Calculated properties

formula; case; functional; remark; result
tetragonal perovskite barium metatitanate; titanium-site lead (Pb_Ti); DD-RSH-CAM; "the perfect host is probably unstable at 0 K; this charge state isn't settled"; "distance from the Pb atom to its nearest neighbour, O (charge +1) 2.10 Å; displacement of the Pb atom from the lattice site (charge +1) 0.11 Å; distance from the Pb atom to its nearest neighbour, O (charge 0) 2.11 Å; displacement of the Pb atom from the lattice site (charge 0) 0.11 Å; distance from the Pb atom to its nearest neighbour, O (charge -2) 2.30 Å; displacement of the Pb atom from the lattice site (charge -2) 0.05 Å"
wurtzite beryllium monoxide; beryllium-site lead (Pb_Be); DD-RSH-CAM; -; "distance from the Pb atom to its nearest neighbour, O (charge +2) 1.96 Å; displacement of the Pb atom from the lattice site (charge +2) 0.06 Å; distance from the Pb atom to its nearest neighbour, O (charge +1) 2.06 Å; displacement of the Pb atom from the lattice site (charge +1) 0.02 Å; distance from the Pb atom to its nearest neighbour, O (charge 0) 2.15 Å; displacement of the Pb atom from the lattice site (charge 0) 0.07 Å"